With ωB97X-D3(BJ), we obtain for the bimolecular oxidative-addition reaction between IrCl(CO)2(g) and HI(g) producing IrHClI(CO)2(g) an I–H distance in the product (broken bond) of 3.14 Å, a BO_Mayer(I–H) of the broken bond in the product of 0.05, a length of the new iridium–iodine bond in the reaction product of 2.60 Å, an Ir-I Mayer BO (bond formed, product) of 0.81, a length of the new iridium–hydrogen bond in the reaction product of 1.53 Å and an Ir-H Mayer BO (bond formed, product) of 0.91.